Simulation summary

| crystal | symmetry | system | method | W magnetic moment [μ_B] |
|---|---|---|---|---|
| hexagonal Ru | P63/mmc | foreign W atom on the (0001) crystal face, W adsorbed at a terrace hcp site, unreconstructed stepped (01-19) surface with the A step (close-packed, square microfacet), 10.5 Å mean terrace width, A/B steps alternating, 1 W every 8.1 Å along the step direction | PBEsol | 0.0 |